First-principles data

According to PBEsol, the (1 0 1) facet of RbCaCl<sub>3</sub> (P4/mbm) (slab thickness = 4.4 Å) has an ionization potential (IP) of 6.90 eV.

According to r2SCAN, the (0 0 1) facet of Sc<sub>6</sub>AlN<sub>7</sub> (C2/m) (slab thickness = 13.8 Å) has an ionization potential (IP) of 3.77 eV.